{"compound": "CrPaCl₆", "space_group": "C2/m", "method": "r2SCAN+U+rVV10", "magnetic moment [Bohr magnetons per atom]": 0.6}
{"compound": "AgAu₂Zn₅", "space_group": "I4/mmm", "method": "DFT (r2SCAN)", "worst-axis ρ0λ [×10⁻¹⁶ Ω m²]": 11.0}
{"compound": "Sr2Ag3", "space_group": "Cmcm", "method": "DFT (r2SCAN)", "Re(ε) at 633 nm": -8.0, "imaginary part of the dielectric constant at a wavelength of 633 nm": 11}
{"compound": "Er₂P₃N₇", "space_group": "P4̄2₁m", "method": "DFT (r2SCAN)", "cell volume per atom [Å3/atom]": 11}
{"compound": "Ba₂SrO₃", "space_group": "Immm", "method": "DFT (r2SCAN)", "incompressibility [GPa]": 80}
{"compound": "YRu₂BC", "space_group": "Cmcm", "method": "DFT (r2SCAN)", "carbon 2p band centre (filled states only, Fermi level at zero) [eV]": -4.39}
{"compound": "CrNiAl₁₂", "space_group": "Amm2", "method": "DFT (r2SCAN)", "Cr 3d projected DOS at the Fermi level (states/eV per Cr atom)": 0.74, "Ni 3d projected DOS at the Fermi level (states/eV per Ni atom)": 0.25, "Al 3p projected DOS at the Fermi level (states/eV per Al atom)": 0.17}
{"compound": "Ba₄AlSn₃", "space_group": "Pmm2", "method": "DFT (r2SCAN)", "stiffness matrix element C11 [GPa]": 58.6, "stiffness matrix element C12 [GPa]": 18.8, "stiffness matrix element C13 [GPa]": 13.0, "stiffness matrix element C22 [GPa]": 54.4, "stiffness matrix element C23 [GPa]": 18.1, "stiffness matrix element C33 [GPa]": 49.6}
{"compound": "RhSiTe3", "space_group": "R-3", "method": "r2SCAN+rVV10", "electric field gradient Vzz at Rh [×10²¹ V/m²]": 1.23, "quadrupole asymmetry parameter for rhodium": 0.00, "electric field gradient Vzz at Si [×10²¹ V/m²]": -3.25, "quadrupole asymmetry parameter for silicon": 0.00, "electric field gradient Vzz at Te [×10²¹ V/m²]": 32.6, "quadrupole asymmetry parameter for tellurium": 0.57}
{"compound": "Ca₃Mg₂Zn", "space_group": "P4/mmm", "method": "DFT (r2SCAN)", "electric field gradient Vzz at Mg [×10²¹ V/m²]": -0.13, "quadrupole asymmetry parameter for magnesium": 0.00, "modulus of the magnesium nuclear quadrupole coupling e²Qq/h [MHz]": 0.607, "highest ν_NQR(Mg) [MHz]": 0.182, "electric field gradient Vzz at Zn [×10²¹ V/m²]": -0.07, "quadrupole asymmetry parameter for zinc": 0.00}
{"compound": "Ba₃Zn₂In₉", "space_group": "Immm", "method": "DFT (r2SCAN)", "stiffness matrix element C11 [GPa]": 67.4, "stiffness matrix element C12 [GPa]": 34.6, "stiffness matrix element C13 [GPa]": 19.9, "stiffness matrix element C22 [GPa]": 53.9, "stiffness matrix element C23 [GPa]": 26.5, "stiffness matrix element C33 [GPa]": 61.1}
{"compound": "YNi5Zn7", "space_group": "Imm2", "method": "DFT (r2SCAN)", "cell volume per atom [Å3/atom]": 13}